Calculated properties

[r²SCAN] orthorhombic PdMgSr [Pnma]: L* = 83, CIELAB a* = 0.00, b* (CIELAB color) = 8, chroma C* = 8